Calculated properties

r²SCAN gives tetragonal YLiTe2 in I41/amd a conduction-band effective mass of 0.34 m₀.

r²SCAN+D3(BJ) gives triclinic GaAuTe2 in P1 an a-axis lattice constant of 4.339 angstrom, a b of 7.497 angstrom, a c-axis lattice parameter of 8.165 angstrom, a ρ of 7.362 g cm⁻³, a mean nearest-neighbor separation of 2.575 angstrom and an average distance d_avg from Ga to the 5 nearest atoms of 2.704 angstrom.

r²SCAN-L gives monoclinic CdAg2SiSe3Te in Cm a mean atomic volume of 27.4 Å³ per atom.

HSE06 gives Mg3Y2La in P4/mmm (on the lattice of Mg3Y2Sc) a calculated band gap Eg of 0.00 eV.